Compound & Symmetry & Theory & Transverse speed of sound in a polycrystal [km/s] & Elastic Debye temperature [K] \\
\hline
LiCd2La3Pd3 & Amm2 & PET-OMAD-S (machine-learned potential) & 1.681 & 198.8 \\
Ag1 Cd2 Cu3 Ge2 S2 Te6 & P1 & MACE-MPA-0 (machine-learned potential) & 1.638 & 180.2 \\
Ag1 Co6 Cu4 Ni1 & Cm & MACE-MPA-0 (machine-learned potential) & 2.776 & 404.1 \\
Ba2 O6 Sr1 Zn3 & C2 & r2SCAN meta-GGA & 2.536 & 334.6 \\
ordered FrZn$_{0.5}$Cd$_{0.5}$Sb$_{0.5}$As$_{0.5}$ & Cm & r2SCAN meta-GGA & 1.582 & 156.6 \\
Co1 Rh4 & R$\bar{3}$m & DFT (PBEsol) & 3.660 & 514.9 \\
FeNiMn12Pd2 & Amm2 & MACE-MPA-0 (machine-learned potential) & 2.784 & 403.5 \\
ordered Y$_{2}$GaSn$_{1.5}$Ge$_{0.5}$ & Cm & r2SCAN meta-GGA & 2.333 & 266.6 \\
Hg6TeSSe4 & Cm & PET-OMAD-S (machine-learned potential) & 1.276 & 139.4 \\
Ge2 Nb2 Si1 Ti3 Zr1 & Amm2 & PET-MAD-S 1.6 (machine-learned potential) & 3.527 & 455.8 \\
Li2 S1 Se1 Si1 Te2 Zn1 & P1 & r2SCAN meta-GGA & 2.102 & 240.8 \\
La1 Ni3 Pd1 Pt1 & Imma & DFT (PBEsol) & 2.481 & 332.1 \\